Simulation summary

Within r²SCAN+rVV10//rev-vdW-DF2, CH₃CH₂I* → CH₂CH₂I* + H* on Mo(110) precovered with 3.6 PF₃/nm² (surface cell area 1.12 nm²) (remark: the same calculation in rev-vdW-DF2 missed its lab check on clean surfaces' barriers; the clean surface's value is doubtful; the saddle is mainly another motion than the bond's breaking; further bonds break past the saddle) is found to have a TS energy shift, covered minus clean surface, gas-referenced of -0.10 eV.